crystal & space group & system & theory & calculated E$_{g}$ [eV] \\
\hline
chalcopyrite-type CuPN$_{2}$ & - & (110) in-plane biaxial strain of -2.4% & hybrid DFT (HSE06) & 3.2 \\
Li$_{2}$LaBiS$_{4}$ & P2/m & - & rSCAN & 2.0 \\